Computed values

Task: estimate the transition-state theory on rev-vdW-DF2//r2SCAN+rVV10 (no better than guessing on published processes) result for the initial uptake of bis(tert-butylimido)bis(dimethylamido)molybdenum after the inhibitor bis(dimethylamino)dimethylsilane (100 Pa; a full layer wherever it stays) on adsorbate-free TiN(100) paired with non-crystalline SiO2 bearing 4.1 OH per square nanometre (precursor at 10 Pa) (remark: this method missed its lab check on sticking probabilities; first steps on ideal surfaces, not a film's selectivity; one patch of a glass that a learned potential made; the slab has a lower form; this approach missed its lab check on selectivity; uptake on SiO2 is rough; uptake on TiN(100) may be too low).
Answer: log10(rate on TiN(100) / rate on SiO2) at 150 °C 16.8 and log10(rate on TiN(100) / rate on SiO2) at 250 °C 15.9